{"compound": "gas-phase dissociative electron attachment e⁻ + Ti(OMe)4(SMe2) → Ti(OMe)4⁻ + Me2S", "method": "ωB97M-V//ωB97X-D3(BJ)", "remark": "not checked against measurements", "thermochemical threshold energy at 0 K [eV]": -0.19}
{"compound": "gaseous B(vinyl)3", "system": "name: trivinylborane", "method": "binary-encounter-Bethe (BEB) theory on G0W0 levels//ωB97X-D3(BJ)", "remark": "not checked against measurements", "electron-impact ionization rate coefficient (Maxwellian electrons, kT = 2 eV) [m³/s]": 4.6e-16, "electron-impact ionization rate coefficient (Maxwellian electrons, kT = 3 eV) [m³/s]": 3.8e-15, "electron-impact ionization rate coefficient (Maxwellian electrons, kT = 5 eV) [m³/s]": 2.5e-14, "electron-impact ionization rate coefficient (Maxwellian electrons, kT = 10 eV) [m³/s]": 1.3e-13}
{"compound": "ordered Hf₀.₅Zr₀.₅O₂", "space_group": "Pc, #7", "system": "N substituting for O adjacent to La substituting for Hf, alloy with ordered site occupancies, energetically preferred defect structure taken separately for each charge", "method": "DD-r2SCAN", "remark": "the pair may not be bound; not checked against measurements", "relaxation volume (charge -2, Fermi level at the valence band top) [Å³]": 18.7, "relaxation volume (charge -2, Fermi level at the conduction band bottom) [Å³]": 14.3, "slope of the formation energy with tensile biaxial strain in the (001) plane (charge -2, Fermi level at the valence band top) [meV/%]": -333, "slope of the formation energy with tensile strain under uniaxial stress along [100] (charge -2, Fermi level at the valence band top) [meV/%]": -48}
{"compound": "gas-phase ion-pair formation e⁻ + CoCp(C4H6) → CoCp⁻ + 1,3-C4H6⁺ + e⁻", "system": "ligand: butadiene", "method": "B2GP-PLYP-D3(BJ)//ωB97X-D3(BJ)", "remark": "not checked against measurements; the double hybrid and the other functionals disagree; a structure keeps a stray imaginary mode", "thermochemical threshold energy at 0 K [eV]": 11.37}
{"compound": "monoclinic-phase HfO₂(001) capacitor with Ti₃AlC(001) electrodes", "system": "added Cl atom (bonded to 5 Ti at 2.31 to 2.40 Å; 0.8 Å into the electrode from the electrode's outer plane) at Cl on C's site (0.8 Å into the electrode from the electrode's outer plane) in a stack", "method": "r2SCAN", "remark": "one small model of the interface; includes a wider rearrangement of the stack; the stack's own moments are left out", "Bader charge of Cl (ground state) [e]": -1.20}
{"compound": "InAlP2 (P-4m2) with Mg on 6.25% of the Al sites (6.8×10²⁰ cm⁻³)", "system": "ordered alloy, periodic array of neutral dopants, at the undoped r2SCAN lattice, no spin-orbit coupling", "method": "LAK on r2SCAN geometries", "remark": "not checked against measurements", "dopant scattering potential for holes (rms matrix element times cell volume, between states 0.55 Å⁻¹ apart and 0.19 eV from the band edge) [eV Å³]": 37}
{"compound": "the aqueous cleavage of the B-N bond of B(NH2)2-NHB(NH2)2 (a cluster model of boron nitride) by water", "system": "3 further explicit waters, in pure water, associative path", "method": "PBE0-D3(BJ)/SMD//B3LYP-D4", "remark": "this method missed its lab check", "Gibbs energy of the reactant complex relative to the separated reactants (25 °C) [kJ/mol]": 7.4, "Gibbs energy of the first transition state relative to the separated reactants (B-O forms, 25 °C) [kJ/mol]": 90.4, "Gibbs energy of the first intermediate relative to the separated reactants (adduct, 25 °C) [kJ/mol]": 11.4, "Gibbs energy of the second intermediate relative to the separated reactants (adduct, 25 °C) [kJ/mol]": 38.9, "Gibbs energy of the third intermediate relative to the separated reactants (adduct, 25 °C) [kJ/mol]": 32.7, "Gibbs energy of the fourth transition state relative to the separated reactants (B-N breaks, 25 °C) [kJ/mol]": 34.4}
{"compound": "free-standing (101)-oriented anatase TiO₂ film (I41/amd, 6 cation layers thick)", "system": "2×1 supercell, non-passivated, 2 Y_Ti and 1 V_O in each 39 Å² cell, dopants placed in the outermost cation layer", "method": "one-shot HSE06 on r2SCAN+rVV10 orbitals and geometries", "remark": "not checked against measurements; the k-mesh can miss a band edge", "ionisation energy (face near the dopants) [eV]": 7.12, "ionisation energy (far face) [eV]": 8.39}
{"compound": "corundum (Al₂O₃)", "system": "Zr substituting for Al adjacent to Si substituting for Al, charge +1, spin 1/2, about C1 symmetry, nucleus: Al with 6 O at 1.83 to 2.03 Å, 3.53 Å from the atom with the most spin", "method": "PBEsol on HSE06 geometries", "remark": "this charge is never the stable one", "quadrupole coupling eQVzz/h of ²⁷Al [MHz]": -6.95, "net spin on the atom (in its Voronoi cell) [electrons]": 0.006}
{"compound": "gaseous Al(SH)2", "system": "name: bis(sulfanyl)aluminium", "method": "binary-encounter-Bethe (BEB) theory on Hartree-Fock orbitals with an ωB97M-V threshold", "remark": "this method missed its lab check", "peak total electron-impact ionization cross section [Å²]": 11.4}
{"compound": "HfF₄ surface with (100) orientation", "system": "top Hf atom (originally bonded to 6 F) carrying 3 OH (the surface has 3 F fewer), in-plane supercell area: 1.52 nm2", "method": "r2SCAN+rVV10", "Bader charge of the Hf atom [e]": 2.83, "total Bader charge of the ligands [e]": -1.91, "outward displacement of the Hf atom [Å]": 0.06, "length of the Hf atom's shortest bond to the surface [Å]": 2.07, "number of the Hf atom's remaining bonds to the surface": 3}
{"compound": "amorphous oxide of In and Zn in the atomic ratio 1:2", "system": "O atom (bonded to 1 In and 3 Zn; 3.09 Å from the defect) at interstitial H (charge +1; as a hydroxyl; nearest metals Zn at 2.3 Å, In at 2.7 Å, Zn at 2.8 Å, In at 2.9 Å and Zn at 3.0 Å)", "method": "r2SCAN", "remark": "not checked against measurements; a learned potential made the glass; includes a lasting rearrangement of the glass; without the cell's charged background, about 0.2 eV higher per unit of positive charge; with the core hole its sign may differ", "initial-state O 1s binding-energy shift (relative to its element's mean in the defect-free film) [eV]": 0.04, "initial-state O 1s binding-energy shift (relative to the same atom without the defect) [eV]": -0.42}